compound; system; theory; remark; ⁶⁷Zn quadrupole coupling C_Q (eQV_zz/h) [MHz]; EFG asymmetry parameter η
amorphous InZnO_x (In/Zn = 2/1); "Zn atom (neighbours O at 1.93, 1.94 and 2.06 Å; H at 1.74 Å; nearest metal Zn at 2.85 Å; 1.74 Å from the defect) at interstitial H (charge -1; as H on metal; nearest metals Zn at 1.7 Å, In at 1.9 Å, Zn at 2.8 Å, Zn at 3.0 Å and Zn at 3.4 Å)"; HSE06 on r2SCAN geometries; "such values missed their lab check; a learned potential made the glass; usually not the lowest form at this charge; includes a lasting rearrangement of the glass"; -25.8; 0.48
amorphous InZnO_x (In/Zn = 1/2); "Zn atom (bonded to 4 O; 2.37 Å from the defect) at interstitial H (charge +1; as a hydroxyl; nearest metals Zn at 2.4 Å, Zn at 2.4 Å, Zn at 2.5 Å, Zn at 2.6 Å and In at 2.8 Å)"; DFT (r2SCAN); "such values missed their lab check; a learned potential made the glass; the sign means little, as η is near 1"; -18.3; 0.93